compound & system & method & remark & result \\
\hline
InGaZnO4 (amorphous, low density, 5.53 g/cm³) & O atom (bonded to 2 In and 1 Zn at 1.90 to 2.16 Å), quenched, defect-free, sample ID 4 & HSE06 on r²SCAN geometries & such values missed their lab check; a learned potential made the glass & ¹⁷O quadrupole coupling C_Q (eQV_zz/h) 5.14 MHz \\
a-InZnO (In:Zn = 1:3) & O atom (bonded to 1 In and 3 Zn; 3.85 Å from the defect) at interstitial H (charge -1; as a hydroxyl; nearest metals Zn at 2.4 Å, Zn at 2.5 Å, Zn at 2.6 Å, Zn at 2.6 Å and Zn at 2.7 Å) & LAK on r²SCAN geometries & such values missed their lab check; a learned potential made the glass; it may ionize in a larger cell; metals trap two of the electrons, and in HSE06 such forms are almost never as stable as charge +1 & ¹⁷O quadrupole coupling C_Q (eQV_zz/h) -2.01 MHz \\
amorphous In2O3 & O atom (bonded to 3 In at 2.07 to 2.09 Å), quenched, defect-free, sample ID 2 & HSE06 on r²SCAN geometries & such values missed their lab check; a learned potential made the glass & ¹⁷O quadrupole coupling C_Q (eQV_zz/h) 4.28 MHz \\
amorphous oxide with a metal composition of In:Ga:Zn = 3:1:1 & O atom (bonded to 2 In, 1 Ga and 1 Zn; 3.97 Å from the defect) at an O vacancy (charge 0; the missing O was bonded to 1 In and 2 Ga; nearest metals Ga at 1.6 Å, In at 1.7 Å, Ga at 2.4 Å, Zn at 2.6 Å and In at 3.4 Å) & r²SCAN & such values missed their lab check; a learned potential made the glass; the sign means little, as η is near 1 & ¹⁷O quadrupole coupling C_Q (eQV_zz/h) -3.31 MHz; EFG tensor asymmetry 0.94 \\
amorphous In-Ga-Zn oxide (In:Ga:Zn = 2:1:1) & O atom (bonded to 1 In, 1 Ga and 1 Zn at 1.83 to 2.08 Å) (the lower in coupling of 2 such), defect-free, quenched sample 5 & HSE06 on r²SCAN geometries & such values missed their lab check; a learned potential made the glass & ¹⁷O quadrupole coupling C_Q (eQV_zz/h) 5.52 MHz \\
a-InGaO (In:Ga = 1:2) & O atom (bonded to 1 In and 2 Ga; 3.59 Å from the defect) at interstitial H (charge +1; as a hydroxyl; nearest metals Ga at 2.4 Å, Ga at 2.4 Å, Ga at 2.7 Å, Ga at 2.8 Å and Ga at 3.0 Å) & LAK on r²SCAN geometries & such values missed their lab check; a learned potential made the glass; includes a lasting rearrangement of the glass & ¹⁷O quadrupole coupling C_Q (eQV_zz/h) 4.34 MHz \\